Computed values

Formula	Space group	System	Theory	Remark	Result
wurtzite GaN	P63mc	vacancy of Ga next to interstitial F, net spin 0 μB at charge -2 and 1 μB at charge -3	hybrid DFT (HSE06)	a lower electronic state was found; one charge is never the lowest (negative U); one vibration describes it poorly; such values missed their lab check	dimensionless Huang–Rhys coupling constant S for the defect relaxing in charge state -2 from its charge -3 geometry 78; effective phonon energy ħΩ in charge state -2, along the -2/-3 configuration coordinate 30 meV; effective phonon energy ħΩ in charge state -3, along the -2/-3 configuration coordinate 31 meV
α-AlF3(01-12) at its sixfold site	-	reaction Al* + F* + HBr(g) → AlBr* + HF(g) at a top Al atom (originally bonded to 6 F), 1.92 nm² cell	ωB97M-V//r2SCAN+rVV10	not checked against measurements	ΔE_uptake of the ligand 0.33 eV
Ir(acac)(CO)2(ads) → Ir(acac)(CO)(ads) + CO(ads) on Ir(211) at a precoverage of 2.2 B nm⁻²	-	1.82 nm² cell, acac: acetylacetonate	RPBE//rev-vdW-DF2	it binds differently on the clean surface	E_TS(covered) − E_TS(clean), both relative to the gas phase 0.58 eV
amorphous oxide of In and Ga in the atomic ratio 1:1	-	O atom (bonded to 1 In and 2 Ga; 3.20 Å from the defect) at an O vacancy (charge +2; the missing O was bonded to 3 Ga; nearest metals Ga at 2.2 Å, Ga at 2.2 Å, Ga at 2.8 Å, Ga at 2.9 Å and Ga at 3.5 Å)	LAK on r2SCAN geometries	such values missed their lab check; a learned potential made the glass	¹⁷O C_Q 3.41 MHz
α-Ga2O3 (R-3c) with Ce on 1.56% of the Ga sites (6.5×10²⁰ cm⁻³)	-	periodic array of neutral dopants, at the undoped r2SCAN lattice, no spin-orbit coupling	TASK on r2SCAN geometries	the same calculation in HSE06 missed its lab check; dopant states pin the Fermi level, so the carrier count is an estimate	conductivity effective mass along c (pristine host, rigid-band model, same electron density) 0.323 m_e; optical mass tensor component normal to c for undoped host bands rigidly filled to the same electron density 0.311 m_e
beta-Ga2O3	-	pair made of aluminum at the gallium position and lithium at the gallium position (AlGa–LiGa), charge 0, spin 1, on the Ga site with 4 O at a mean 1.84 Å and the Ga site with 6 O at a mean 2.00 Å, about C1 symmetry, nucleus: Al with 6 O at 1.88 to 1.99 Å, part of the defect, 3.65 Å from the atom with the most spin	r2SCAN on HSE06 geometries	the isotropic part lacks core polarization	isotropic ²⁷Al HFCC -9.70 MHz; axial part b of the aluminum-27 hyperfine interaction (A∥ = A_iso + 2b) 0.45 MHz
theta-Al2O3	C2/m, #12	pair made of silicon at the aluminum position and an oxygen monovacancy (SiAl–VO), charge 0, spin 1/2, on the Al site with 4 O at a mean 1.77 Å and the O site with 3 Al at a mean 1.79 Å, about C1 symmetry, nucleus: O with 1 Si at 1.70 Å and 2 Al at 1.88 to 1.94 Å, 4.27 Å from the atom with the most spin	r2SCAN on HSE06 geometries	the sign means little, as η is near 1	¹⁷O quadrupole coupling constant -3.19 MHz
HfZrO4	Pc	La on Zr's site next to Ti on Hf's site, an ordered alloy, in its lowest form at each charge	hybrid DFT (HSE06)	the pair may not be bound; not checked against measurements	relaxation volume in charge state -3 with the Fermi level at the valence band maximum 17.2 Å3; relaxation volume at charge -3, Fermi level at the bottom of the conduction band 12.0 Å3
α-cristobalite SiO2(101) surface with 4.9 single silanol groups per nm²	-	band of the rock of CH3 bonded to Si (mixed with the antisymmetric Si-C stretch of CH3 bonded to Si; the 3rd highest in wavenumber of 3 such; 2 modes per cell) at the reacting site before the step O-SiMe3* + ZrCl4 → O-ZrCl3* + SiMe3Cl (earlier: SiMe3(NMe2) binds at O-H and loses NMe2 as HNMe2), A_cell = 1.6 nm²	r2SCAN+rVV10	such values missed their lab check in r2SCAN+rVV10; less sure, as it couples to atoms that were held	min. harmonic freq. in the band 665 cm⁻¹; upper end of the band's harmonic frequency range 694 cm⁻¹
amorphous SiC:H with a hydrogen content of 42 at.% (simulation cell Si40C44H60)	-	reaction Si-H + H2S → Si-SH + H2 of one molecule with one Si-H bond, local environment of one 1.5 Å bond selected for an energetically low transition state: target Si linked to 1 H and 3 C, outgoing H to 1 Si	r2SCAN+rVV10	barely checked against measurements; the glass is a bond-switching model; probably about 0.2 eV too low, to judge by coupled cluster on molecules	transition state energy E_TS (referenced to the free gas and pristine glass) 1.48 eV; reaction barrier measured from the molecule's most stable state beside the bond 1.53 eV
zincblende InP	F-43m, #216	manganese at the indium position (MnIn), charge -1, spin 5/2, about Td symmetry, nucleus: P with 4 In at 2.55 to 2.57 Å, 6.43 Å from the atom with the most spin, mean of 12 alike	hybrid DFT (HSE06)	the isotropic part lacks core polarization	A_iso(³¹P) 3.27 MHz; axial hyperfine parameter b of phosphorus-31 (with A∥ = a + 2b) 0.42 MHz
second transition state in the aqueous cleavage of the Si-C bond of SiF3-CH=CH2 (a cluster model of a low-k film, as made or after a plasma) by HF	-	3 further explicit waters, etchant at 1 mol/L, associative path; at this point: Si-C breaks and 2 H transfers	ωB97M-V/SMD//B3LYP-D4	-	Wiberg bond index of the Si–C bond to the leaving group 0.52; IAO charge on the central Si atom 2.02 e; q_IAO(leaving C) -0.66 e